DFT results

| Formula | Symmetry | Method | Shear elastic modulus [GPa] | Elastic modulus (E) [GPa] |
|---|---|---|---|---|
| NiRuBe2 | Fm-3m | r²SCAN | 108 | 278 |